We ran HSE06 hybrid DFT on CuMnN (P4/nmm) (under 12 GPa) (remark: doubtful: it relaxed to a cell whose proportions differ from the given one's by over 8%) and found that its density of states within about 0.2 eV of the Fermi energy is 0.174 states/eV per atom, its spin polarisation of the electronic states near the Fermi level is -12.19 % and its largest single-site spin moment (m_max) is 3.408 μB.